At the HSE06 on r²SCAN geometries level, a Zn atom (neighbours O at 1.91, 1.97, 2.04 and 2.12 Å; nearest metal Ga at 3.00 Å; 7.98 Å from the defect) at an O vacancy holding one H (charge 0; as H on metal; the missing O was bonded to 3 In and 1 Zn; nearest metals In at 2.1 Å, Zn at 2.3 Å, In at 2.5 Å, In at 2.8 Å and Ga at 3.0 Å) in a-InGaZnO<sub>4</sub> (remark: not checked against measurements; a learned potential made the glass; the isotropic part lacks core polarization; this form is never the stable one in HSE06) shows an isotropic HFCC of ⁶⁷Zn of 20.4 MHz, a zinc-67 principal hyperfine parameter A of smallest magnitude of 19.4 MHz, a ⁶⁷Zn hyperfine tensor eigenvalue of second-largest magnitude of 19.6 MHz and a largest-magnitude principal component of the zinc-67 hyperfine interaction of 22.4 MHz.